Simulation summary

HSE06 hybrid DFT run on In6GaSn2 in C2/m, (100) surface, 18.6 Å film (remark: doubtful) finished: average DOS within approximately ±0.2 eV of the Fermi level = 0.416 states/eV per atom